monoclinic HfO2 (space group P21/c), Nb on Hf's site next to Y on Hf's site, charge +1, spin 1/2, about C1 symmetry, nucleus: Hf with 7 O at 2.03 to 2.29 Å, 2.14 Å from the atom with the most spin
functional: DD-PBE0 on HSE06 geometries
atomic spin population (Voronoi partitioning): -0.014 electrons